DFT results

ZrTi2W2AlC4 (space group P63/mmc)
functional: DFT-r2SCAN
energy of formation: -0.6 eV/atom